Calculated properties

LDA run on Ti₄InPb (Amm2), 1/1 superlattice (remark: doubtful: it includes the strain energy of another functional's geometry) finished: formation energy = -0.1 eV per atom
mBJ run on YBiIn₂O₆ (P-3m1), 1/1 superlattice finished: hole mass (harmonic mean over directions) = 2.173 m_e
LDA run on LiPdAu (P-4m2), 2/2 superlattice (remark: doubtful: it includes the strain energy of another functional's geometry) finished: formation energy = -0.2 eV per atom
WC run on A15 Nb₃Te (remark: doubtful: it includes the strain energy of another functional's geometry) finished: formation energy = -0.2 eV per atom
HSE06 run on KNaYb2Se4 (P-6m2), 1 + 1 superlattice (remark: doubtful: two programs disagree under PBEsol; 4f levels left out) finished: theoretical band gap = 2.8 eV
PBEsol+D3(BJ) run on BaSrCd₂Sb₄ (P4mm), 1/1 superlattice finished: formation energy = -0.6 eV per atom
LDA run on aluminium monotelluride (P6₃/mmc) finished: formation energy = -0.3 eV per atom
r2SCAN run on Pt₄CoNi (P4/mmm), 1/1 superlattice finished: magnetic moment = 0.8 μB per atom
RPA@r2SCAN run on cubic BaZrO3 (Pm-3m) finished: formation energy = -3.6 eV per atom; vs observed: formation enthalpy -1779.5 kJ/mol (298 K)
mTASK run on BaCdBiH (P4/nmm) finished: median energy of the optical transitions = 3.973 eV
rVV10 run on CaMgSbI, two-dimensional structure, parallel bilayer, I-on-Sb stacking finished: ionization energy = 5.3 eV
PBEsol run on Zn₃Ir₃Co₂ (Pmmm), 1/1 superlattice finished: density of states within about 0.4 eV of the Fermi level = 1.228 states/eV per atom, spin polarisation near the Fermi level = -38.93 %, largest spin moment on one atom = 1.446 μB